Simulation summary

DFT (LDA) run on Sn3Si13 (space group Cm), neutral Li interstitial, 32-atom cell finished: computed energy of the lowest unoccupied state relative to the highest occupied state = 0.000 eV
optB88-vdW+U run on monoclinic Hg2Se5Zn3 (space group Cm), Fe(Zn) (site 1 of 3), 1 of 9 replaced (remark: doubtful: the moment doesn't fit the electron count, so bands are partly filled on this k-mesh) finished: computed energy of the lowest unoccupied state relative to the highest occupied state = 0.000 eV